We ran rVV10 on a freestanding sheet of orthorhombic OsOF3 (Cmcm) (layer number N = 1) and found that its work function is 7.89 eV.
When cubic TaHf7 (Im-3m) is calculated with RPA@r2SCAN, the ΔHf is 0.22 eV per atom.
We ran HSE06 on orthorhombic ordered RbLiZn0.5Cd0.5Se2 (C222) and found that its average volume per atom is 26.1 Å3/atom.
We ran MACE-MPA-0 (machine-learned potential) on monoclinic Zn3MgHg2Be6Te12 (Cm) and found that its average volume per atom is 27.7 Å3/atom.